Q: What does r²SCAN+rVV10 give for the reaction O-H* + SiMe3(NMe2) → O-SiMe3* + HNMe2 (SiMe3(NMe2) = (dimethylamino)trimethylsilane) on methyl-terminated amorphous SiO2 with residual OH (2.8 Si-CH3 and 1.4 OH per nm²), a model of SiOCH (surface cell area 1.45 nm²) (remark: one patch of a glass that a learned potential made; the slab may have a lower form)?
A: The length of the new Si-O bond in the product is 1.65 Å.